Simulation summary

According to WC, CoPd2Al3 (P4/mmm) has a magnetic moment of 0.1 μ_B/atom.
At the HSE06+D3(BJ) level, monoclinic C2F4S2 (No. 14) (remark: doubtful: it relaxed to a cell whose proportions differ from the given one's by over 8%) shows a lowest ω_opt(Γ) (< 0 if imaginary) of 34.19 cm^-1.
At the HSEsol level, tetragonal ZrSi2Ge (No. 139) (on the lattice of ZrGa2Ge) shows a DOS within ~0.2 eV of EF of 0.471 states/eV per atom and a mean carrier speed at the Fermi energy of 6.169 10⁵ m/s.
According to r2SCAN+D3(BJ), monoclinic HfCs2Cl2I4 (No. 12) has a direction-averaged optical dielectric constant of 3.606 and a long-wavelength refractive index n∞ averaged over polarisation directions of 1.899.
At the CHGNet 0.3.0 (machine-learned potential) level, trigonal CdZnSrF6 (No. 149) (+2% biaxial strain in the (0001) plane) shows a volume of 16 Å3/atom.
At the r2SCANh level, CdZn2Te3 (P3m1) (at 1.5 GPa) shows a volume of 30 Å3/atom.
According to PET-OMAD-S (machine-learned potential), orthorhombic B2NP (No. 31) (remark: without LO-TO splitting) has a highest phonon wavenumber at q = 0 (without LO–TO splitting) of 990 cm^-1.
According to HSEsol, orthorhombic MoW2Si (No. 40) has a volume of 14 Å3/atom.
At the PBEsol level, cubic ReSTe (No. 216) shows a lowest ω_opt(Γ) (< 0 if imaginary) of 85.35 cm^-1.
At the r2SCAN level, monoclinic ordered Cd0.75Zn0.25Se0.25Te0.75 (No. 8) shows a me* of 0.10 mₑ.
At the PET-OMat-S+D3(BJ) (machine-learned potential) level, triclinic GaAsSSe3 (No. 1) (remark: without LO-TO splitting) shows a highest phonon wavenumber at q = 0 (without LO–TO splitting) of 363 cm^-1.
According to mBJ, LiBeP (P4/nmm) has a computed smallest direct gap of 2.229 eV.
At the PBE0-1/3 level, hexagonal ordered Si0.5Ge0.5 (No. 186) shows a volume of 21 Å3/atom.
According to PBEsol+DMFT, CoN (F-43m) has a largest screened d-shell local moment in the paramagnetic phase of 0.279 μ_B, a largest equal-time local magnetic moment of any d shell of 1.640 μ_B and a quasiparticle mass enhancement factor m*/mb of 1.450.
At the HSE06 level, orthorhombic AlPd2 (No. 36) (on the lattice of Au2Al) (remark: doubtful: it relaxed to a cell whose proportions differ from the given one's by over 8%) shows a lowest ω_opt(Γ) (< 0 if imaginary) of 61.31 cm^-1.
According to r2SCAN-L, AuGeAs2 (C2/m) (at 5 GPa) has a volume of 19 Å3/atom.
At the LDA level, Heusler TiMnCo2 (No. 225) shows a volume of 11 Å3/atom.
At the PBEsol level, tetragonal ordered In0.8Al0.2P0.2As0.8 (No. 119) (remark: without LO-TO splitting) shows a highest phonon wavenumber at q = 0 (without LO–TO splitting) of 344 cm^-1.
According to PBEsol, YCuOSe (P4/nmm) has a volume of 16 Å3/atom.
At the LDA level, cubic Al2Ru (No. 225) shows a volume of 16 Å3/atom.
In experiments on Cu2ZnSiS4 (Pmn21), the smallest direct gap is 3.32 eV (wurtz-stannite, 300 K). At the DD-r2SCANH level, orthorhombic Cu2ZnSiS4 shows a computed smallest direct gap of 2.770 eV.
At the MACE-MPA-0 (machine-learned potential) level, orthorhombic AlZn2AgSr (No. 44) shows a lowest ω_opt(Γ) (< 0 if imaginary) of 69.26 cm^-1.
According to PBEsol+D3, orthorhombic AuLa2Si (No. 47) has a ΔHf of -0.7 eV/atom.
In the lab, LaPd2As2 (collapsed 122 structure) shows a band gap of 0 eV (a metal, no gap). According to r2SCAN+rVV10, LaPd2As2 (Fmmm) has a computed band gap of 0.0 eV.